First-principles data

According to HSE06, Al3CaO7Y (space group Cmm2) has a calculated bandgap energy of 5.9 eV. According to r²SCAN, MgPt6Ta (space group P4/mmm) has an orbital-resolved DOS at E_F for Ta 5d (eV⁻¹ per Ta atom) of 0.19 and an orbital-resolved DOS at E_F for Pt 5d (eV⁻¹ per Pt atom) of 0.54.